Computed values

Si(110) with adsorbed H covering the rest of the surface, cell's unreacted Si-H bonds (8, held in place) around the step SiH2Cl* → SiH* + HCl(g) (at two bonded surface atoms (Si-SiH2Cl and Si-H)), cell area 1.3 nm² by PBEsol Born charges (remark: not checked against measurements; rough, from few k-points) → total infrared stretching intensity before the reaction step, polarised perpendicular to the surface 45 km/mol
hydrogen-terminated germanium (100)-(2×1) with one hydrogen atom at each end of every dimer, cell's unreacted Ge-H bonds (7, held in place) around the step Ge-H* + SiMe3(NMe2) → Ge-NMe2* + SiHMe3, cell area 1.3 nm² by PBEsol Born charges (remark: not checked against measurements; the product may have lower forms; rough, from few k-points) → total infrared stretching intensity after the reaction step, polarised perpendicular to the surface 151 km/mol
a-SiO$_2$ surface at a coverage of 4.1 OH/nm², cell's unreacted O-H bonds (4, held in place) around the step O-H* + Si2Cl6 → O-Si(SiCl3)Cl2* + HCl (SiCl3 = trichlorosilyl), cell area 1.5 nm² by PBEsol Born charges (remark: not checked against measurements; one small patch, and a learned potential made the glass; rough, from few k-points) → total infrared stretching intensity before the reaction step, polarised perpendicular to the surface 34 km/mol